Crystal & Case & Method & Remark & Result \\
\hline
first transition state in the aqueous cleavage of the Si-O bond of Si(OSi(OH)3)(OH)2-OSi(OH)3 (a cluster model of SiO2) by acid hydrolysis with H3O⁺ & 3 further explicit waters, etchant at 1 mol/L, associative path; at this point: Si-O forms & B3LYP-D4/C-PCM & - & d(Si–O) for the bond to the leaving group 1.703 Å; modulus of the imaginary frequency ω$_i$ 122 cm^-1; interatomic distance r(Si-O) for the developing bond 2.318 Å; angle between the forming bond and the leaving-group bond 178 ° \\
first transition state in the aqueous cleavage of the Si-O bond of Si(OH)2(O⁻)-OSiH3 (a cluster model of SiO2 in an alkali) by HF2⁻ & 3 further explicit waters, etchant at 1 mol/L, associative path; at this point: Si-F forms & B3LYP-D4/C-PCM & continuum solvation is poor at so high a charge & d(Si–O) for the bond to the leaving group 1.672 Å; modulus of the imaginary frequency ω$_i$ 169 cm^-1; interatomic distance r(Si-F) for the developing bond 2.209 Å; angle between the forming bond and the leaving-group bond 176 ° \\
first intermediate in the aqueous cleavage of the Si-O bond of SiF2-O in the ring SiF2O(SiH2O)2 (a cluster model of strained SiO2) by water (helped by H3PO4) & 3 further explicit waters, etchant at 1 mol/L, associative path; at this point: adduct & B3LYP-D4/C-PCM & - & d(Si–O) for the bond to the leaving group 1.752 Å \\
fourth intermediate in the aqueous cleavage of the Si-O bond of SiF3-OSi(NH2)3 (a cluster model of silicon oxynitride) by water (helped by H3PO4) & 3 further explicit waters, etchant at 1 mol/L, associative path; at this point: adduct & B3LYP-D4/C-PCM & - & d(Si–O) for the bond to the leaving group 1.817 Å \\
first transition state in the aqueous cleavage of the Si-O bond of Si(CH2NH2)(OH)2-OSiH3 (a cluster model of a low-k film or a silane's monolayer) by HF with H3O⁺ & 3 further explicit waters, etchant at 1 mol/L, its parts already together, associative path; at this point: Si-F forms & B3LYP-D4/C-PCM & - & d(Si–O) for the bond to the leaving group 1.661 Å; modulus of the imaginary frequency ω$_i$ 147 cm^-1; interatomic distance r(Si-F) for the developing bond 2.199 Å; angle between the forming bond and the leaving-group bond 177 ° \\
aqueous Si(CH3)2-O in the ring Si(CH3)2O(SiH2O)2 & unreacted, with the bond to be attacked shown as a dash & B3LYP-D4/C-PCM & - & d(Si–O) for the bond to the leaving group 1.667 Å \\
third intermediate in the aqueous cleavage of the Si-O bond of SiF3-OSiH3 (a cluster model of SiO2) by OH⁻ & 3 further explicit waters, etchant at 1 mol/L, associative path; at this point: adduct & B3LYP-D4/C-PCM & - & d(Si–O) for the bond to the leaving group 2.018 Å \\
the first transition state in the aqueous cleavage of the Si-O bond of Si(CH3)(OH)2-OSiH3 (a cluster model of a low-k organosilicate) by OH⁻ & 3 further explicit waters, etchant at 1 mol/L, associative path; at this point: Si-O forms & B3LYP-D4/C-PCM & - & d(Si–O) for the bond to the leaving group 1.698 Å; modulus of the imaginary frequency ω$_i$ 172 cm^-1; interatomic distance r(Si-O) for the developing bond 2.329 Å; angle between the forming bond and the leaving-group bond 174 ° \\
first transition state in the aqueous cleavage of the Si-O bond of Si(CH3)2F-OSiH3 (a cluster model of a low-k organosilicate) by acid hydrolysis with H3O⁺ & 3 further explicit waters, etchant at 1 mol/L, associative path; at this point: Si-O forms and 2 H transfers & B3LYP-D4/C-PCM & - & d(Si–O) for the bond to the leaving group 1.865 Å; modulus of the imaginary frequency ω$_i$ 252 cm^-1; interatomic distance r(Si-O) for the developing bond 2.059 Å; angle between the forming bond and the leaving-group bond 171 ° \\
the first transition state in the aqueous cleavage of the Si-O bond of Si(OPO(OH)2)(OSiH3)2-OSiH3 (a cluster model of SiO2) by H3PO4 & 3 further explicit waters, etchant at 1 mol/L, associative path; at this point: Si-O forms and H transfer & B3LYP-D4/C-PCM & - & d(Si–O) for the bond to the leaving group 1.658 Å; modulus of the imaginary frequency ω$_i$ 540 cm^-1; interatomic distance r(Si-O) for the developing bond 1.932 Å; angle between the forming bond and the leaving-group bond 87 ° \\
the second transition state in the aqueous cleavage of the Si-O bond of Si(OH)3-OZr(OH)3 (a cluster model of a silicate of Zr) by HF2⁻ & 3 further explicit waters, etchant at 1 mol/L, associative path; at this point: H transfer & B3LYP-D4/C-PCM & - & d(Si–O) for the bond to the leaving group 1.674 Å; modulus of the imaginary frequency ω$_i$ 247 cm^-1 \\
first transition state in the aqueous cleavage of the Si-O bond of SiF3-OB(OH)2 (a cluster model of borosilicate glass) by OH⁻ & 3 further explicit waters, etchant at 1 mol/L, associative path; at this point: Si-O forms and H transfer & B3LYP-D4/C-PCM & - & d(Si–O) for the bond to the leaving group 1.583 Å; modulus of the imaginary frequency ω$_i$ 94 cm^-1; interatomic distance r(Si-O) for the developing bond 2.572 Å; angle between the forming bond and the leaving-group bond 83 ° \\